Calculations on an O atom (bonded to 1 In, 1 Ga and 2 Zn; 3.35 Å from the defect) at an O vacancy (charge 0; the missing O was bonded to 3 In and 1 Zn; nearest metals In at 1.7 Å, In at 2.1 Å, Zn at 2.3 Å, In at 2.4 Å and Zn at 3.3 Å) in amorphous In-Ga-Zn-O (In:Ga:Zn = 4:1:1) with HSE06 on r2SCAN geometries (remark: such values missed their lab check; a learned potential made the glass; it may ionize in a larger cell) yield a quadrupole coupling C_Q of ¹⁷O of 2.27 MHz. Calculations on the gas-phase reaction Ga(SH)3 → Ga(SH)2 + SH with ωB97M(2)//PBE0-D3(BJ) (remark: not checked against measurements) yield a bond dissociation enthalpy at 298 K of 343.0 kJ/mol. Calculations on the gas-phase reaction CH3C(O)OH + Si(NH2)4 → NH3 + Si(NH2)3(OC(O)(CH3)) (second reactant: a molecular model of an amino group; surface modeled: silicon nitride) with PBE0-D3(BJ)//ωB97X-D3(BJ) (remark: not checked against measurements) yield a reaction enthalpy at 298 K of -42.3 kJ/mol. Calculations on the reaction Mo((CH3)3CN)2(N(CH3)2)2(g) + 8 SiHCl3(g) → MoSi2(s) + 6 SiCl4(g) + 2 CH3C(CH2)CH3(g) + 2 CH3NCH2(g) + 6 H2(g) + N2(g) with RPBE//rev-vdW-DF2 (remark: this method missed its lab check, putting depositions too far uphill) yield an electronic reaction energy of 1.84 eV, a reaction free energy with each gas at 1 bar (200 °C) of -3.68 eV, a reaction free energy with each gas at 1 bar (300 °C) of -4.64 eV and a reaction free energy with each gas at 1 bar (400 °C) of -5.60 eV. With r2SCAN + T-matrix and Boltzmann transport, we obtain for Ta_Ga in GaN (charge state +2, free-carrier scattering neglected, defect concentration 1 × 10²⁰ cm⁻³, directionally averaged) (remark: this method missed its lab check on dopants that give free carriers) a lattice thermal conductivity at 300 K (with only the defect's mass change) of 116 W/(m K). With HSE06 hybrid DFT, we obtain for a vacancy of Hf in monoclinic HfO2 [P21/c] (net spin 1 μB at charge -3 and 0 μB at charge -4) (remark: one charge is never the lowest (negative U)) a transition level above valence band (-3/-4) of 1.91 eV and a transition level below conduction band (-3/-4) of 3.81 eV. Calculations on the reaction CH3* → CH2* + H* on Al-terminated γ-TiAl(110) with harmonic transition-state theory on r2SCAN+rVV10//rev-vdW-DF2 (remark: the same calculation in rev-vdW-DF2 missed its lab check on barriers; the slab's lower magnetic state isn't used) yield a log10 of the forward rate constant in s⁻¹ (200 °C) of 2.9, a log10 of the forward rate constant in s⁻¹ (300 °C) of 4.4, a log10 of the forward rate constant in s⁻¹ (400 °C) of 5.5 and a log10 of the backward rate constant in s⁻¹ (300 °C, per site at unit coverages) of -1.8. Calculations on the surface dissociation step SiH₂F* + * → SiHF* + H* on Co/Si-terminated CoSi(100) with rev-vdW-DF2 (remark: this method missed its lab check) yield an activation barrier from the adsorbed reactant of 0.29 eV.